Calculated properties

| Crystal | Symmetry | Case | Method | Remark | Substitution energy [eV] |
|---|---|---|---|---|---|
| tetragonal cesium strontium cadmium arsenide (Cs2SrCdAs2) | P-4m2 | Ra_Cs, 1 in 8 | PET-MAD-S 1.6+D3(BJ) (machine-learned potential) | - | -0.3 |
| TiNb2N3 | P-6m2 | P substituting for N (next to 6 Nb), 1 in 12 | PET-OMat-S (machine-learned potential) | - | 3.0 |
| rhombohedral Co3GaAl3 intermetallic | R-3m | Zn_Ga, 1 in 4 | hybrid DFT (HSE06) | doubtful: it includes the strain energy of another functional's geometry | 0.8 |
| monoclinic Sn2Ge3SSe4 | Cm | Sb_Sn (next to 6 Se), 1 in 6 | WC | doubtful: it includes the strain energy of another functional's geometry | 0.9 |
| orthorhombic strontium tin telluride (SrSn2Te3) | Pmc21 | In_Sn (6-fold site), 1 in 8 | N12 | doubtful: it includes the strain energy of another functional's geometry | 0.3 |
| monoclinic francium lead antimonide (FrPbSb) | C2/m | Sn_Sb, 1 in 12 | PET-MAD-S 1.6 (machine-learned potential) | - | 0.7 |
| tetragonal Ca2B2SiO7 | P-421m | S_O (next to 2 B), 1 in 28 | MACE-MPA-0 (machine-learned potential) | - | 6.3 |
| AlB2-type zirconium diboride | - | Au_Zr, 1 in 8 | DFT (r2SCAN) | - | 6.6 |
| Mg3MoO6 | R3 | Sb substituting for Mg (site 1 of 3), 1 in 21 | MS-B86bl | doubtful: it includes the strain energy of another functional's geometry | 4.4 |
| tetragonal Ru2Al3 intermetallic | I4/mmm | W_Ru, 1 in 10 | DFT (LDA) | doubtful: it includes the strain energy of another functional's geometry | 2.3 |
| cubic SrPt4In intermetallic | F-43m | Al_In, 1 in 4 | DFT (r2SCAN) | - | 0.3 |
| chalcopyrite copper gallium telluride | I-42d | Mo_Ga, 1 in 10 | MACE-MPA-0 (machine-learned potential) | - | 2.5 |
| monoclinic ZnN4H8Cl2 | C2/m | Br_Cl, 1 in 6 | DFT-PBEsol | - | 0.3 |
| monoclinic Hf2Sn2S5Se3 | Pm | Sb_S (site 2 of 5), 1 in 10 | DFT-PBEsol | doubtful: it includes the strain energy of another functional's geometry | 2.9 |
| tetragonal cobalt silicide (CoSi4) | I4/mmm | Ni_Co, 1 in 5 | N12 | - | 0.9 |
| La2CoGe2 | C2/m | Y substituting for La (11-fold site), 1 in 12 | optB88-vdW | doubtful: it includes the strain energy of another functional's geometry | 0.1 |
| monoclinic zinc diphosphide | - | B_P (site 4 of 4), 1 in 16 | rVV10 | doubtful: it includes the strain energy of another functional's geometry | 2.2 |
| tetragonal Sc2Pt9Ni intermetallic | P4/mmm | Ta_Sc, 1 in 4 | PET-OMat-S (machine-learned potential) | - | 0.9 |
| Ti2Nb2CN3 | P4mm | S substituting for N (site 3 of 3), 1 in 12 | hybrid DFT (HSE06) | - | 2.8 |
| trigonal Y3RhIn2Al3 intermetallic | P31m | Si_Al, 1 in 9 | DFT (r2SCAN) | - | 0.2 |
| TaMo3S4Se4 | - | Te_S (site 2 of 4) in a sheet, 1 in 12 | MS-PBEl | doubtful: it includes the strain energy of another functional's geometry | 0.9 |
| monoclinic lanthanum aluminum oxide (LaAl3O6) | C2/c | Y_La, 1 in 4 | SevenNet-0 (machine-learned potential) | - | 0.2 |
| tetragonal Mg4CuGa intermetallic | I422 | In_Mg, 1 in 16 | rev-vdW-DF2 | doubtful: it includes the strain energy of another functional's geometry | 0.0 |
| TlSe-type In0.5Ga0.5Te | - | Be_Ga, 1 in 8 | hybrid DFT (HSE06) | doubtful: it includes the strain energy of another functional's geometry | 0.7 |
| cubic Cu3AsS4 | P-43m | Li_Cu, 1 in 12 | DFT-PBEsol | - | -1.4 |
| rhombohedral Sr2Pt3Sn intermetallic | R-3m | Ba_Sr, 1 in 8 | MACE-MPA-0 (machine-learned potential) | - | 0.5 |
| CaAgBi | Cmc21 | Pt substituting for Ag, 1 in 8 | MS1 | doubtful: it includes the strain energy of another functional's geometry | -0.3 |
| monoclinic Cd3ZnSe2Te2 | Pm | Al_Cd (site 2 of 3), 1 in 12 | DFT (r2SCAN) | - | 1.0 |
| ilmenite-type magnesium metagermanate | - | Te_Mg, 1 in 8 | LAK | doubtful: it includes the strain energy of another functional's geometry | 9.9 |
| orthorhombic Sb2Se3 | Pnma | P substituting for Se (3-fold site), 1 in 24 | r2SCAN+D3(BJ) | - | 1.6 |
| HfSn2S2Se4 | P3m1 | Cl substituting for S (next to 3 Hf), 1 in 8 | r2SCAN+rVV10 | doubtful: it includes the strain energy of another functional's geometry | 0.1 |
| tetragonal cobalt tungsten silicide (Co2WSi3) | P-4m2 | Mo_W, 1 in 4 | hybrid DFT (HSE06) | - | -0.3 |